First-principles data

We ran r²SCAN on an In atom (bonded to 6 O; 3.73 Å from the defect) at an O vacancy (charge 0; the missing O was bonded to 2 In and 2 Zn; nearest metals In at 1.8 Å, Zn at 2.0 Å, Zn at 2.1 Å, In at 2.4 Å and Zn at 3.2 Å) in amorphous In-Ga-Zn-O (In:Ga:Zn = 3:1:1) (remark: such values missed their lab check, which had only other elements; a learned potential made the glass) and found that its nuclear quadrupole interaction constant C_Q(¹¹⁵In) is -267 MHz and its EFG asymmetry parameter η is 0.48.
We ran LAK on r2SCAN geometries on an In atom (bonded to 5 O at 2.05 to 2.18 Å) in non-crystalline InGaZnO4 (no defects, quench #5) (remark: such values missed their lab check, which had only other elements; a learned potential made the glass) and found that its nuclear quadrupole interaction constant C_Q(¹¹⁵In) is -97 MHz.
When an In atom (bonded to 6 O at 2.06 to 2.44 Å) in amorphous In-Ga-Zn-O (In:Ga:Zn = 1:1:2) (no defects, quench #4) is calculated with r²SCAN (remark: such values missed their lab check, which had only other elements; a learned potential made the glass), the nuclear quadrupole interaction constant C_Q(¹¹⁵In) is 211 MHz and the EFG asymmetry parameter η is 0.13.
We ran HSE06 on r2SCAN geometries on an In atom (bonded to 5 O at 2.05 to 2.59 Å) in non-crystalline In-Zn oxide of metal composition In:Zn = 1:2 (no defects, quench #2) (remark: such values missed their lab check, which had only other elements; a learned potential made the glass) and found that its nuclear quadrupole interaction constant C_Q(¹¹⁵In) is 297 MHz.